Calculated properties

Hf₂NbAu (P4/mmm)
functional: hybrid DFT (HSE06)
formation energy: -0.24 eV atom⁻¹

D022 titanium trialuminide (I4/mmm)
functional: DFT (PBEsol)
formation energy: -0.41 eV atom⁻¹
measured: formation enthalpy -142.3 kJ/mol (γ)

InGaAs2 (P3m1)
functional: SCAN
formation energy: -0.31 eV atom⁻¹

Mn₂RuAl₂Ga (I4mm)
functional: DFT (PBEsol)
formation energy: -0.29 eV atom⁻¹

Cu3Au-type Pt₃In
functional: r²SCAN+SOC
formation energy: -0.40 eV atom⁻¹

ordered Ge₀.₅Si₄.₅C (Pmm2)
functional: revTPSS
remark: doubtful: it includes the strain energy of another functional's geometry
formation energy: 0.17 eV atom⁻¹

ordered Hf₁.₅Zr₀.₅N (Amm2)
functional: DFT (r2SCAN)
formation energy: -1.36 eV atom⁻¹

Ba4Se2STe (Pmmm)
functional: DFT (r2SCAN)
formation energy: -2.31 eV atom⁻¹